Crystal & Symmetry & Method & Result \\
\hline
LaRhPtSn2 & P4/nmm & r²SCAN & 5d-projected electron count per La site in the occupied bands 2.0; occupied La 5d band center relative to the Fermi level -2.51 eV; 4f-projected electron count per La site in the occupied bands 0.2; occupied La 4f band center relative to the Fermi level -1.88 eV; 4d-projected electron count per Rh site in the occupied bands 8.4; occupied Rh 4d band center relative to the Fermi level -2.54 eV \\
HgCrNpO6 & C2/c & r2SCAN+U & 5f-projected electron count per Np site in the occupied bands 3.6; occupied Np 5f band centre relative to the VBM -2.00 eV; 2p-projected electron count per O site in the occupied bands 4.7; occupied O 2p band centre relative to the VBM -3.22 eV \\
U4Os7Ge6 & Im-3m & r²SCAN & 4s-projected electron count per Ge site in the occupied bands 1.2; occupied Ge 4s band center relative to the Fermi level -9.43 eV; 4p-projected electron count per Ge site in the occupied bands 2.6; occupied Ge 4p band center relative to the Fermi level -3.78 eV \\
ordered Sr$_{0.5}$Ca$_{0.5}$Ga & Cmcm, No. 63 & r²SCAN & 4s-projected electron count per Ga site in the occupied bands 1.4; occupied Ga 4s band center relative to the Fermi level -5.80 eV; 4p-projected electron count per Ga site in the occupied bands 2.9; occupied Ga 4p band center relative to the Fermi level -1.48 eV \\